First-principles data

gaseous CH3N(CH3)CH2CHCH2, at 10 Pa with 100 Pa N2 as the bath gas / unimolecular rate theory on CCSD(T)//PBE0-D3(BJ) (remark: the same calculation in ωB97M-V missed its lab check on main-group rates; faster routes may be missing; the program warned about an electronic state) / log10 of the upper limit to the total single-step unimolecular decomposition rate in s⁻¹ at 100 °C -18.2 / log10 of the upper limit to the total single-step unimolecular decomposition rate in s⁻¹ at 400 °C -1.4
gaseous CH2CCHCHCHCCH, 10 Pa in 100 Pa of N2 / unimolecular rate theory on ωB97M-V//PBE0-D3(BJ) (remark: this method missed its lab check on main-group rates; faster routes may be missing) / log10 of the upper limit to the total single-step unimolecular decomposition rate in s⁻¹ at 100 °C -31.5 / log10 of the upper limit to the total single-step unimolecular decomposition rate in s⁻¹ at 200 °C -21.3 / log10 of the upper limit to the total single-step unimolecular decomposition rate in s⁻¹ at 300 °C -14.6 / log10 of the upper limit to the total single-step unimolecular decomposition rate in s⁻¹ at 400 °C -9.8 / temperature for an upper-limit total one-step unimolecular decomposition rate of 0.01 s⁻¹ 670 °C